* single W adatom on Ir(1 ML, pseudomorphic)/Cu(111): DFT (PBEsol) (remark: not checked against measurements; the adatom is metastable, as it's lower once it enters or rearranges the surface; the adatom is partly embedded, or the surface buckles under it; the added element's arrangement is assumed) ΔE_hop, easy direction 0.427 eV, adatom–surface atom exchange barrier, Eex 0.696 eV
* lone nickel adatom on monolayer MoTe2: rev-vdW-DF2 (remark: the same calculation in r2SCAN+rVV10 missed its lab check on barriers; the adatom is metastable, as it's lower once it enters or rearranges the surface; it may sink or react before it hops) ΔE_hop, easy direction 0.963 eV
* one Nb atom adsorbed on a monolayer of h-BN: HSE06//r²SCAN+rVV10 (remark: the same calculation in r2SCAN+rVV10 missed its lab check on barriers) ΔE_hop, easy direction 0.364 eV
* a single Pb adatom on monolayer 1T-HfS2: HSE06//r²SCAN+rVV10 (remark: the same calculation in r2SCAN+rVV10 missed its lab check on barriers; the program warned about an electronic state; may depend on the cell and k-mesh) ΔE_hop, easy direction 0.323 eV
* single manganese atom on the (0001) face of hafnium: r²SCAN+rVV10 (remark: this method missed its lab check on barriers; the adatom is metastable, as it's lower once it enters or rearranges the surface; the slab's magnetism may be an artefact) ΔE_hop, easy direction 0.122 eV
* single sulfur atom on the (100) face of tungsten: r²SCAN+rVV10 (remark: this method missed its lab check on barriers; the slab's magnetism may be an artefact) ΔE_hop, easy direction 0.771 eV, Ed (hopping, second easiest direction) 0.848 eV
* single phosphorus atom on the (100) face of aluminum: RPBE (remark: the same calculation in r2SCAN+rVV10 missed its lab check on barriers) ΔE_hop, easy direction 0.844 eV
* single carbon adatom on a bare NiAl(110) surface: rev-vdW-DF2 (remark: the same calculation in r2SCAN+rVV10 missed its lab check on barriers) ΔE_hop, easy direction 1.719 eV
* single Co adatom on N-covered Pt(111) (θ_N = 0.25 ML): r²SCAN+rVV10 (remark: not checked against measurements; a lower route may have been missed; the added element's arrangement is assumed) ΔE_hop, easy direction 0.582 eV
* a single Zr adatom on bare wurtzite ZnO(10-10): r²SCAN+rVV10 (remark: this method missed its lab check on barriers; a lower site may have been missed; the adatom is metastable, as it's lower once it enters or rearranges the surface; it may sink or react before it hops; may depend on the cell and k-mesh; assumes that the spin changes freely along the path) ΔE_hop, easy direction 1.226 eV
* single oxygen atom on the (110) face of iridium: RPBE (remark: the same calculation in r2SCAN+rVV10 missed its lab check on barriers) ΔE_hop, easy direction 0.678 eV, Ed (hopping, second easiest direction) 1.098 eV
* single adsorbed silver atom on (0001)-oriented cobalt strained 3% in biaxial tension: RPBE (remark: not checked against measurements) ΔE_hop, easy direction 0.041 eV